formula & space group & case & theory & remark & volume per atom [Å³ per atom] \\
\hline
In2Cu3SnSb3 & No. 8 & +3% uniaxial strain parallel to [010] & PBEsol & - & 21.8 \\
Cu2PbS2Te & Imm2 & - & r2SCAN & doubtful: it relaxed to a cell whose proportions differ from the given one's by over 8% & 23.6 \\